First-principles data

Ta2V3Si3 (No. 108) / r2SCAN / frequency shift per unit pressure of the highest Gamma-point phonon: 3.19 cm⁻¹ per GPa / −∂ln ω/∂ln V of the highest-frequency phonon at Γ: 1.32 / dω/dP of the highest Raman-active mode: 3.19 cm⁻¹ per GPa / lowest mode Grüneisen parameter among Γ-point phonons above 50 cm⁻¹: 0.91 / bulk modulus from hydrostatic compression: 214 GPa / highest Γ-point phonon frequency without LO–TO splitting: 519 cm^-1
InTi3N2 (P63/mmc) / r2SCAN / frequency shift per unit pressure of the highest Gamma-point phonon: 4.49 cm⁻¹ per GPa / −∂ln ω/∂ln V of the highest-frequency phonon at Γ: 1.44 / dω/dP of the highest Raman-active mode: 3.80 cm⁻¹ per GPa / lowest mode Grüneisen parameter among Γ-point phonons above 50 cm⁻¹: 1.10 / bulk modulus from hydrostatic compression: 179 GPa / highest Γ-point phonon frequency without LO–TO splitting: 557 cm^-1
antiperovskite La3AlN (Pm-3m) / r2SCAN / frequency shift per unit pressure of the highest Gamma-point phonon: 7.67 cm⁻¹ per GPa / −∂ln ω/∂ln V of the highest-frequency phonon at Γ: 1.75 / lowest mode Grüneisen parameter among Γ-point phonons above 50 cm⁻¹: -0.62 / bulk modulus from hydrostatic compression: 69 GPa / highest Γ-point phonon frequency without LO–TO splitting: 303 cm^-1